r2SCAN+rVV10 predicts that the reaction P=O + HF → P(F)-OH of one molecule with one P=O bond in PSG with a 1:8 P:Si atomic ratio (modeled as Si32P4O74) (at one 1.46 Å bond picked for a low transition state, with the attacked P bonded to 4 O, and the double bond's O to 1 P, in the product) (remark: the glass is a bond-switching model) has a Bader charge of the attacked P of 3.80 e, a Bader charge of the double bond's O of -1.42 e, a Bader charge of the molecule's F of -0.82 e and a Bader charge of the transferred H of 0.67 e. r2SCAN+rVV10 gives the reaction P-O + H2O → P-OH + H-O of one molecule with one P-O bond in borophosphosilicate glass with three B and two P to 14 Si (modelled as Si28B6P4O75) (at one 1.57 Å bond picked for a low transition state, with the attacked P bonded to 4 O, and the leaving O to 1 P and 1 Si at an angle of 128° to the bond, in the product) (remark: the glass is a bond-switching model) a Bader charge of the attacked P of 3.74 e, a Bader charge of the leaving O of -1.45 e, a Bader charge of the molecule's O of -1.44 e and a Bader charge of the transferred H of 0.65 e.